CaNd₃O [Pm3̄m, #221]
functional: PET-OMat, quasi-harmonic to first order, on a structure that the potential relaxed and DFT didn't
thermal expansion along c at 300 K by a learned potential: 17.0 10⁻⁶/K

vacancy-ordered double perovskite thallium zirconium chloride [Fm3̄m, #225]
functional: DFT-r2SCAN
density-of-states mass of the electrons: 4.875 mₑ
electron mass in the lightest direction: 2.318 mₑ
electron mass in the heaviest direction: 2.318 mₑ
electrons' distance to the next band at their edge: 0.00 eV
density-of-states mass of the holes: 8.868 mₑ
hole mass in the lightest direction: 1.90 mₑ

Cl₃LiRa [R3̄c, #167]
functional: DFT-r2SCAN
net moment: 0.00 μB per atom

SnSb [F-43m]
functional: r2SCAN+rVV10
density: 5.10 g/cm³
energy above competing phases: 283 meV/atom
cohesive energy: 2.86 eV/atom
states at Fermi level: 1.19 per eV per atom
measured: SnSb (phase not stated): density = 6.94 g/cm³